Calculated properties

- dissociation of GaBr3(C2H4) into GaBr2(C2H4) and Br in the gas phase: CCSD(T)//ωB97X-D3(BJ) (remark: not checked against measurements) bond strength (BDE, 0 K) 3.51 eV
- amorphous InGaZnO4 (cooled at 270 K/ps), O atom (bonded to 2 In, 1 Ga and 1 Zn at 1.85 to 2.36 Å), defect-free, quenched sample 7: r2SCAN with semicore states (remark: such values missed their lab check; a learned potential made the glass; the sign means little, as η is near 1) ¹⁷O quadrupolar coupling constant C_Q 2.52 MHz
- BH3(a) → BH2(a) + H(a) on the Mo(110) surface with a preadsorbed chlorine density of 8.9 atoms/nm², periodic surface cell of 1.12 square nanometres: harmonic transition-state theory on rev-vdW-DF2 (remark: this method missed its lab check on clean surfaces' barriers; the layer rearranges into a higher form than its reference, and a lower one may exist) decadic logarithm of the forward rate coefficient in s⁻¹ at 200 °C 9.9, decadic logarithm of the forward rate coefficient in s⁻¹ at 300 °C 10.4, decadic logarithm of the forward rate coefficient in s⁻¹ at 400 °C 10.8, log10 of the backward rate constant in site⁻¹ s⁻¹ at 300 °C and unit coverages 8.1
- an interstitial O2 molecule in amorphous In-Ga-Zn oxide (In:Ga:Zn = 2:1:1), at a site beside a void where it rests at charge 0 as a triplet O2 molecule, with O bonded to In at 2.43 Å, and O bonded to no metal: HSE06 (relaxed in HSE06) (remark: a learned potential made the glass; not checked against measurements, and a related check on crystals missed; one site in one model) (0/-2) charge transition level below the CBM 0.59 eV, (0/-1) charge transition level below the CBM 0.87 eV, (-1/-2) charge transition level below the CBM 0.32 eV